First-principles data

BaMg3 (space group Cmcm) / r2SCAN / imaginary part of the interband dielectric function at 3 eV: 4.1 / imaginary part of the interband dielectric function at 5 eV: 1.7
PrNiSi<sub>2</sub> (space group #63) / r2SCAN / imaginary part of the interband dielectric function at 3 eV: 14 / imaginary part of the interband dielectric function at 5 eV: 9.8
VRhIr<sub>2</sub> (space group #40) / r2SCAN / imaginary part of the interband dielectric function at 0.5 eV: 55 / imaginary part of the interband dielectric function at 0.75 eV: 43 / imaginary part of the interband dielectric function at 1 eV: 37 / imaginary part of the interband dielectric function at 1.25 eV: 47 / imaginary part of the interband dielectric function at 1.5 eV: 52 / imaginary part of the interband dielectric function at 2 eV: 57
CsRb2Te2 (space group Cmcm) / r²SCAN+rVV10 / imaginary part of the interband dielectric function at 0.5 eV: 0.00 / imaginary part of the interband dielectric function at 0.75 eV: 0.00 / imaginary part of the interband dielectric function at 1 eV: 0.00 / imaginary part of the interband dielectric function at 1.25 eV: 0.00 / imaginary part of the interband dielectric function at 1.5 eV: 0.00 / imaginary part of the interband dielectric function at 2 eV: 0.14
HfNb<sub>2</sub>Be<sub>9</sub> (space group #166) / r2SCAN / imaginary part of the interband dielectric function at 3 eV: 18 / imaginary part of the interband dielectric function at 5 eV: 7.7
Sc4InSnC2 (space group P-6m2) / r2SCAN / imaginary part of the interband dielectric function at 0.5 eV: 15 / imaginary part of the interband dielectric function at 0.75 eV: 16 / imaginary part of the interband dielectric function at 1 eV: 25 / imaginary part of the interband dielectric function at 1.25 eV: 20 / imaginary part of the interband dielectric function at 1.5 eV: 18 / imaginary part of the interband dielectric function at 2 eV: 14
NaSrPd<sub>4</sub> (space group #216) / r2SCAN / imaginary part of the interband dielectric function at 3 eV: 7.4 / imaginary part of the interband dielectric function at 5 eV: 3.8
Ca2Ni4GeSi (space group P-3m1) / r2SCAN / imaginary part of the interband dielectric function at 0.5 eV: 16 / imaginary part of the interband dielectric function at 0.75 eV: 7.2 / imaginary part of the interband dielectric function at 1 eV: 5.8 / imaginary part of the interband dielectric function at 1.25 eV: 9.1 / imaginary part of the interband dielectric function at 1.5 eV: 15 / imaginary part of the interband dielectric function at 2 eV: 9.3